{"formula": "indium gallium oxide (amorphous, 1 In per 5 Ga)", "case": "Ga atom (bonded to 4 O; to 5 O without the defect; 2.85 Å from the defect) at interstitial H (charge +1; as a hydroxyl; nearest metals Ga at 2.3 Å, Ga at 2.5 Å, In at 2.8 Å, Ga at 2.8 Å and In at 3.3 Å)", "xc": "r2SCAN", "remark": "not checked against measurements; a learned potential made the glass; includes a lasting rearrangement of the glass; without the cell's charged background, about 0.2 eV higher per unit of positive charge; with the core hole its sign may differ", "Ga 1s XPS binding energy shift (initial-state approximation) referenced to the mean of all Ga sites in the defect-free film [eV]": -0.01, "initial-state Ga 1s core-level binding energy shift relative to the same atom in the defect-free structure [eV]": 0.26}